Crystal, Space group, Functional, Result
B2 O9 S2, "C2, no. 5", r2SCAN, "refractive index n for polarisation along θ = 9° from z, φ = 0° from x 1.587; n (E ∥ b) 1.617; refractive index n for polarisation along θ = 81° from z, φ = 180° from x 1.624"
LiC5H3O2N4·2H2O, P1, r2SCAN and r2SCAN+rVV10, "refractive index n for polarisation along θ = 76° from z, φ = 42° from x 1.423; refractive index n for polarisation along θ = 28° from z, φ = 159° from x 1.742; refractive index n for polarisation along θ = 66° from z, φ = −54° from x 1.784"
rubidium sodium aluminum fluoride (Rb2NaAl6F21), "C2, no. 5", r2SCAN, "refractive index n for polarisation along θ = 4° from z, φ = 0° from x 1.364; refractive index n for polarisation along θ = 86° from z, φ = 180° from x 1.369; n (E ∥ b) 1.370"
barium aluminum selenide (BaAl4Se7), "Pc, no. 7", r2SCAN, "n (E ∥ b) 2.291; refractive index n for polarisation along θ = 1° from z, φ = 180° from x 2.298; refractive index for light polarized along the a axis 2.335"